{"compound": "magnesium manganese antimonide MgMn2Sb2", "space_group": "P-3m1", "method": "r2SCAN+rVV10", "hole effective mass in the heaviest direction [m₀]": 1.73, "energy separation between the highest and second-highest valence bands at the VBM k-point [eV]": 0.14, "minimum CB to CB+1 separation ΔE_min around the CBM [eV]": 0.45, "closest approach in energy of the top valence band to the next lower band around the VBM [eV]": 0.00}
{"compound": "sodium lithium zinc antimonide NaLi2Zn3Sb3", "space_group": "P3m1", "method": "DFT (r2SCAN)", "hole effective mass in the heaviest direction [m₀]": 0.28, "energy separation between the highest and second-highest valence bands at the VBM k-point [eV]": 0.01, "minimum CB to CB+1 separation ΔE_min around the CBM [eV]": 0.04, "closest approach in energy of the top valence band to the next lower band around the VBM [eV]": 0.00, "mean effective mass m* of the heavier charge carrier [m₀]": 0.26}